First-principles data

formula, space group, system, method, remark, result
a-InGaZnO4 model prepared by cooling at 270 K/ps, -, "O atom (bonded to 2 In and 1 Zn; 3.04 Å from the defect) at an O vacancy (charge 0; the missing O was bonded to 2 In and 2 Zn; nearest metals Zn at 1.7 Å, In at 1.9 Å, In at 2.1 Å, Zn at 2.6 Å and Zn at 3.2 Å)", LAK on r2SCAN geometries, such values missed their lab check; a learned potential made the glass, oxygen-17 quadrupolar coupling C_Q 4.05 MHz
the reaction C2H2* + O* → CHC* + OH* on Ru(10-11), -, -, rev-vdW-DF2, this method missed its lab check, activation energy relative to the separately adsorbed reactants 1.31 eV
B20 CoSi, P213, Sn on Co's site, RPBE, not checked against measurements, "algebraically smallest eigenvalue of Pij, the elastic dipole tensor (positive if the crystal expands) 19.5 eV; intermediate principal elastic dipole component (sign convention: positive = expansive) 19.5 eV; largest principal value of the elastic dipole tensor (positive for lattice expansion) 24.0 eV"
"thermal ALD of Mo on Mo(110) from Mo(C6H6)(CO)3, then H2O", -, "doses: 10 Pa for 2 s then 100 Pa for 10 s, with 5 s purges", a mean-field microkinetic model on rev-vdW-DF2 (worse than guessing on published processes), "this model missed its lab check; the model has no sink for the precursor's carbon, so any that stays limits growth; saturation is unsure, as dense layers rebuild the surface; no growth of Mo, with solid MoC favoured; that may be false, as this functional puts deposition too far uphill", net Mo loading per cycle at T = 300 °C 0.10 atoms/nm²
clean Si(111)-2×2 with adatoms, -, "band of the Si-H stretch of SiH bonded to four Si (one mode per cell) at the reacting site after the step SiH4(g) → SiH3* + H* (at an adatom and the nearest rest atom (bare Si and bare Si)), cell area 1.5 nm²", rev-vdW-DF2, the product may have lower forms, avg. bond length (stretching bonds) 1.511 Å
CO adsorbed on Si-terminated t-WSi2(112), -, -, detailed balance with unit sticking on r2SCAN+rVV10//rev-vdW-DF2, the same calculation in rev-vdW-DF2 missed its lab check on binding energies, lg(k_des/s⁻¹) at T = 200 °C 7.9; lg(k_des/s⁻¹) at T = 300 °C 9.3; lg(k_des/s⁻¹) at T = 400 °C 10.2
the reaction Si(CH3)(OC(CF3)(CHC(CF3)(O)))* → SiOC(CF3)(CHC(CF3)(O))* + CH3* on Ir(111), -, -, harmonic transition-state theory on optB88-vdW//rev-vdW-DF2, the same calculation in rev-vdW-DF2 missed its lab check on barriers, "log10(k1/s⁻¹), forward step, T = 200 °C -0.5; log10(k1/s⁻¹), forward step, T = 300 °C 1.9; log10(k1/s⁻¹), forward step, T = 400 °C 3.6; log10 of the backward rate constant in site⁻¹ s⁻¹ at 300 °C and unit coverages 7.7"
*CH3O → *HCHO + *H on the Al/Sc-terminated Al3Sc(111) facet, -, -, rev-vdW-DF2, not checked against measurements, "energy change of the surface reaction, each species adsorbed on its own 0.29 eV"
titanium nitride, Fm-3m, Co_{N} center, RPBE on r2SCAN geometries, not checked against measurements, "Co impurity formation energy, referenced to bulk Co and N2 5.06 eV"
ion-pair production in the gas phase (e + SF6 → SF5⁺ + F⁻ + e), -, -, B2GP-PLYP-D3(BJ)//ωB97X-D3(BJ), not checked against measurements, thermochemical threshold at 0 K 10.58 eV
perovskite-phase SrTiO3 with Ba occupying 4 of the Sr sites in 8 formula units, -, "one quasi-random cell, (001) film at -1% biaxial strain, space group P42mc, pseudocubic axes a ≤ b", PBEsol on r2SCAN+rVV10 geometries, not checked against measurements; for one orientation of the dopants, mean Ti Born charge Z* parallel to a 7.13 e; mean titanium dynamical effective charge along the b axis 7.13 e; average Born effective charge of Ti along the c axis 5.95 e; mean O Born charge Z* parallel to a -3.26 e; mean oxygen dynamical effective charge along the b axis -3.26 e; average Born effective charge of O along the c axis -2.89 e
the gas-phase ion-pair formation e⁻ + GeOCl2 → GeCl2⁺ + O⁻ + e⁻, -, -, CCSD(T)//ωB97X-D3(BJ), not checked against measurements, thermochemical threshold at 0 K 12.19 eV
gaseous SnMe3(OCH2CF3)⁻, -, "doublet, anion of: trimethyl(2,2,2-trifluoroethoxo)tin", ωB97X-D3(BJ), the ion is at best metastable, zero-point vibrational energy (ZPVE) 4.128 eV
cleavage of the Si–Ge bond by HF in water for the SiH(GeH3)F-GeH3 cluster model of SiGe, -, "3 added explicit waters, c(etchant) = 1 mol/L, along the associative path", PBE0-D3(BJ)/SMD//B3LYP-D4, this method missed its lab check; ωB97M-V's barriers for Ge and SiGe are far above those from measured etch rates, ΔG‡ at 25 °C (maximum rise in G from the reactants or any prior minimum) 87.8 kJ mol⁻¹; lg(k/s⁻¹) per bond from Eyring theory at 25 °C and c(etchant) = 1 mol/L -2.6
lithium–fluorine neutral-atom pair in isolation, -, "zero of energy at infinitely separated atoms, lowest electronic state obtained", scalar-relativistic CCSD(T), not checked against measurements, two-body interaction energy at 0.4 Å separation 140.6 eV; two-body interaction energy at 0.45 Å separation 105.1 eV; two-body interaction energy at 0.5 Å separation 81.76 eV; two-body interaction energy at 0.6 Å separation 53.47 eV; two-body interaction energy at 0.7 Å separation 33.39 eV; two-body interaction energy at 0.8 Å separation 18.51 eV
BaTiO3 (perovskite), -, "(001) epitaxial film at a biaxial misfit strain of -3%, P4mm phase, pseudocubic axes chosen so that a ≤ b", r2SCAN+rVV10, "this method missed its lab check; the cell is polar, so this may be a frozen ferroelectric's response; r2SCAN+rVV10 missed a lab check of how strain shifts anatase's soft mode", soft-mode frequency ωs in the a direction 164 cm^-1; soft-mode frequency along the b axis 164 cm^-1; soft-mode frequency along the c axis 173 cm^-1; soft-mode share of the a-axis lattice permittivity 0.91; b-axis soft-mode contribution normalized to the b-axis ionic dielectric constant 0.91; soft-mode fraction of the ionic dielectric constant along c 0.48
N(CH3)2 overlayer on CoAl(110) with both Al and Co exposed, -, surface cell area 0.91 nm², rev-vdW-DF2, "a forced packing, past saturation", "surface work function at 6.6 adsorbates/nm² 3.48 eV; mean net charge per adsorbate from Bader analysis, coverage 6.6 per nm² -0.69 e"
clean (0001)-oriented α-Al2O3 surface, -, "surface Al atom (bonded to 3 O, and to C of the adsorbate; 0.4 Å above the adsorbate-free surface's top heavy atom) beside reacted GaEt3 (split into C4H10Ga (on Al and O) and C2H5 (on Al)), adsorbate coverage of 0.73 per nm²", PBEsol ΔSCF on r2SCAN+rVV10 geometries, "its lab check passed, but had no case like this; its calibration, in a metal, may not carry over; other products may be lower", "Al 2p3/2 core ionization energy (relative to the vacuum level of the surface with no adsorbate, calibrated using one experimental peak) 78.48 eV"
the reaction HCl* → Cl* + H* on Hf/N-terminated HfN(100), -, -, r2SCAN+rVV10//rev-vdW-DF2, "the same calculation in rev-vdW-DF2 missed its lab check; probably too high; no saddle, as the path falls straight to the products; a reactant or product has no intact minimum", peak energy of the proposed reaction pathway with respect to the gaseous reactant -0.52 eV
"CO2 on the hydroxylated (111) surface of cubic bixbyite Y2O3, 3.1 bridging OH nm⁻²", -, molecularly adsorbed at 0.52 per nm², rev-vdW-DF2//r2SCAN+rVV10, not checked against measurements, Ead (negative values indicate attraction to the surface) -1.47 eV
the aqueous cleavage of the Si-Cl bond of Si(SiH3)3-Cl (a cluster model of silicon after a halogen's etch) by water, -, "3 further explicit waters, in pure water, associative path", PBE0-D3(BJ)/SMD//B3LYP-D4, "this method missed its lab check; no saddle was found, so a constrained structure stands in for it", activation free energy from the separated reactants to the first transition state (Si–O bond formation) at 25 °C 28.2 kJ mol⁻¹
"layered hexagonal phase of Ga0.75Sc0.25N with a boron cation fraction of 8.33%, constrained to stay flat", -, "σ = 0, single SQS configuration, Ga32Sc12B4N48", DFT-r2SCAN, not checked against measurements, a-axis lattice parameter 3.334 Å; unit-cell parameter c 4.772 Å
a Ge vacancy near the interface of SiO2 on Si0.75Ge0.25(001) strained to Si, -, "7.7 Å into the Si0.75Ge0.25 from interface 1, at a site bonded to 1 Ge + 3 Si", HISS, one site in one model; not converged with the cell's size; the same calculation in HSE06 missed its lab check, defect effective U parameter centered on charge state 0 0.20 eV; defect effective U parameter centered on charge state -1 0.53 eV
Al(CH3)I(ads) → AlI(ads) + CH3(ads) on Al3Ta(110) with Al termination, -, -, harmonic transition-state theory on r2SCAN+rVV10//rev-vdW-DF2, the same calculation in rev-vdW-DF2 missed its lab check on barriers; the saddle has no imaginary mode on a rigid slab; the surface itself rearranges, "log10(k1/s⁻¹), forward step, T = 200 °C 2.6; log10(k1/s⁻¹), forward step, T = 300 °C 4.2; log10(k1/s⁻¹), forward step, T = 400 °C 5.4"
CH3NHCCH2(a) → CH2CNHCH2(a) + H(a) on the Ni(111) facet, -, -, rev-vdW-DF2, not checked against measurements, "energy change of the surface reaction, each species adsorbed on its own 0.03 eV"
free-standing (011) slab of polar orthorhombic (Pca21) Hf0.5Zr0.5O2 with 10 cation layers, -, "clean slab, c as the polar axis, Hf layers alternating with Zr layers", r2SCAN+rVV10, not checked against measurements; it may have no barrier to the lower form; only metastable; the k-mesh can miss a band edge, ionisation potential at the positive polar surface 3.93 eV; IE of the P⁻ face 6.39 eV; χ (P⁺ surface) 1.80 eV; EA of the negatively polarized surface 4.26 eV; computed energy band gap (counting any surface states) 2.1 eV
rutile tin dioxide, -, "vanadium substituting for tin, +1 charge state, 1 × 10²⁰ defects per cm³, excluding scattering by free carriers, isotropic average", PBEsol (partly with r2SCAN force constants) + T-matrix and Boltzmann transport, the same calculation in r2SCAN missed its lab check on dopants that give free carriers; the defect's scattering is probably a little low; the change in the bonds probably reaches beyond the atoms calculated, phonon thermal conductivity at 300 K with defect-induced force-constant changes but no mass difference 29.3 W/mK
one Zr atom on free-standing monolayer 1H-MoS2 with one S vacancy in the upper face, -, -, HSE06+rVV10 on r2SCAN+rVV10 geometries, the same calculation in r2SCAN+rVV10 missed its lab check, "binding energy at the most stable site, relative to the free atom (positive = bound) 7.24 eV; relative energy of the permeation transition state (reference: isolated atom) -1.70 eV; energy at the most stable site relative to an adatom on the pristine sheet -4.11 eV; energy of the penetration transition state referenced to the adatom on the pristine sheet 1.43 eV"
aqueous oxidation of the Ge-Ge bond of GeH(SiH3)2-GeH3 (a cluster model of SiGe) by HO2⁻, -, "stepwise oxidative pathway, 1 M etchant, 3 added explicit waters", ωB97M-V/SMD//B3LYP-D4, this method missed its lab check; ωB97M-V's barriers for Ge and SiGe are far above those from measured etch rates, ΔG‡ component at 25 °C from the electronic energy in vacuum 11.0 kJ mol⁻¹; continuum solvation contribution to the Gibbs energy of activation at 25 °C 60.2 kJ mol⁻¹; ΔZPE term of the free-energy barrier ΔG‡ at 25 °C -0.9 kJ mol⁻¹; thermal enthalpy contribution to ΔG‡ at 25 °C 4.4 kJ mol⁻¹; contribution of the entropy of activation to ΔG‡ at 25 °C (−TΔS‡) 41.0 kJ mol⁻¹
amorphous form of AlF3, -, "reaction Al* + F* + Sn(acac)2(g) → Al(acac)* + SnF(acac)(g) at a top Al atom (originally bonded to 5 F), 1.39 nm² surface cell", HSE06-D3(BJ)//r2SCAN+rVV10, not checked against measurements; one site of one small amorphous model, reaction energy for uptake of the ligand -0.68 eV
wurtzite AlN containing 8.33 at.% scandium relative to total cations, -, "ε = +1% (biaxial), (0001) film, Al44Sc4N48 SQS supercell, collective wurtzite-to-wurtzite inversion via the layered-hexagonal geometry", r2SCAN+rVV10, -, transition-state cell volume normalised by the number of cation sites 19.04 Å³; axial ratio c/a at the transition state 1.376; computed energy band gap (at the transition state) 3.0 eV
monoclinic HfO2, P21/c, "interstitial Ag, charge +1, atom: O with 3 Hf at 2.12 to 2.19 Å and 1 Ag at 2.13 Å, 2.1 Å from the defect", DFT-r2SCAN, -, net Bader charge on O in the ground state -1.25 e; O Bader charge variation ΔQ with respect to the perfect lattice 0.04 e